DFT results

Calculations on zinc molybdenum oxide (#12) with r²SCAN with the gap of HSE06, with independent particles yield a largest principal refractive index at 450 nm of 2.14.